Simulation summary

Ga5 Pt1 Rh4 in #123, (1 1 0)-oriented surface, 6.2 Å thin film by GAM → work function 4.51 eV
In1 Mg1 Pt1 in #107, (1 1 0)-oriented surface, 14.7 Å thin film by DFT (PBEsol) → work function 4.26 eV
Co1 Ir4 Ru4, (100)-oriented film, roughly 8 angstroms thick, using the ordered phase's crystallographic axes, outermost iridium atoms replaced by rhodium by DFT (LDA) (remark: doubtful) → work function 4.48 eV
Bi1 Cs2 F6 in #225, (1 1 1)-oriented surface, 10.7 Å thin film by DFT (PBEsol) → work function 5.61 eV
Nb1 O4 Ru1 in #113, (1 0 0)-oriented surface, 7.2 Å thin film by hybrid DFT (HSE06) → work function 6.30 eV
Au4 Ba1 Sr1 in #191, (11-20)-oriented surface, 9.5 Å thin film by DFT (r2SCAN) (remark: doubtful) → work function 3.26 eV
Mg1 Rh1 Y1 in #189, (10-10)-oriented surface, 18.8 Å thin film by DFT (r2SCAN) → work function 2.98 eV
Al3 Co2 Ti1 in #123, (1 1 0)-oriented surface, 9.9 Å thin film by DFT (PBEsol) → work function 4.57 eV
magnesium silicide (Mg<sub>2</sub>Si) in #189, (10-10)-oriented surface, 12.2 Å thin film by DFT (r2SCAN) → work function 3.59 eV
Cu1 Ni1 Sr2 in #160, (11-20)-oriented surface, 6.2 Å thin film by HISS → work function 2.92 eV
Au1 In6 Pd5 in #10, (0 0 1)-oriented surface, 7.0 Å thin film by DFT (PBEsol) → work function 4.52 eV
TiNb2V in F-43m, (110) surface, 9.0 Å film by DFT (PBEsol) → work function 4.53 eV
As2 Ba1 Ir1 Ni1 in #119, (1 0 0)-oriented surface, 4.0 Å thin film by DFT (PBEsol) → work function 4.34 eV
As2 K4 Pd1 in #166, (11-20)-oriented surface, 8.3 Å thin film by DFT (PBEsol) → work function 2.85 eV
La1 Pt3 Sb1 in #107, (1 0 0)-oriented surface, 6.2 Å thin film by hybrid DFT (HSE06) → work function 3.85 eV
Nb1 S8 Sn1 Ti2 in #5, two-dimensional structure, N = 3 layers by v2-sregTM → work function 5.73 eV